Calculated properties

We ran r2SCAN+rVV10 on the reaction SiH2Cl2(g) → SiHCl2* + H* (dissociative adsorption) at the two atoms of the upper terrace's last dimer (bare Si and bare Si) on stepped Si(001)-(2×1) with rebonded SB steps, H-terminated except at the reaction site (A = 4.73 nm² per surface cell) (remark: not checked against measurements) and found that its adsorption energy before reaction (negative if bound) is -0.32 eV and its reaction energy (from the separated reactants to the product) is -2.38 eV. When the reaction O-H* + SiH3(NSi2H6) → O-SiH2(NSi2H6)* + H2 (first ligand exchange) on amorphous SiO$_{2}$ with an areal OH density of 4.1 groups/nm² (A = 1.45 nm² per surface cell) is calculated with HSE06-D3(BJ)//r2SCAN+rVV10 (remark: not checked against measurements; one patch of a glass that a learned potential made), the adsorption energy before reaction (negative if bound) is -0.92 eV, the reaction energy (from the separated reactants to the separated products) is -1.35 eV, the reaction energy (from the separated reactants to the separated products, at the best site found) is -1.68 eV, the reaction energy (from the separated reactants to the adsorbed products, before desorption) is -1.42 eV and the desorption energy of the gaseous product is 0.07 eV. We ran HSE06-D3(BJ)//r2SCAN+rVV10 on the etch step (*N)2SiF2 + H2O(g) → (*N)SiF2(OH) + *NH (H2O breaking the Si-N back bond; once the site has reacted with 1 HF) on amorphous Si$_{3}$N$_{4}$ surface terminated with 4.3 NH$_{2}$ and 4.3 NH per nm² (Si site, starting coordination 2 F (1.59, 1.61 Å) + 2 N (1.73, 1.75 Å), rupture of the 1.73 Å bond, lateral cell area 1.16 nm²) (remark: not checked against measurements; one patch of a glass that a learned potential made; one site of one small amorphous model; the surface is metastable, as it has a lower form) and found that its adsorption energy before reaction (negative if bound) is -0.49 eV and its reaction energy (from the separated reactants to the product, at the best site found) is -1.04 eV. We ran rev-vdW-DF2//r2SCAN+rVV10 on the etch step (*Ge)(*GeH)(*Si)SiH + H2O2(g) → (*Ge)(*Si)SiH(OH) + *GeH(OH) (H2O2 breaking the Si-Ge dimer bond) on Si$_{0.5}$Ge$_{0.5}$(100)(2×1) with one H per dimer atom (Si site with initial d(Si–H) = 1.49 Å, d(Si–Si) = 2.36 Å, d(Si–Ge) = 2.40, 2.45 Å, 1.22 nm² supercell) (remark: not checked against measurements; one random arrangement of the alloy) and found that its adsorption energy before reaction (negative if bound) is -0.22 eV and its reaction energy (from the separated reactants to the product) is -4.44 eV.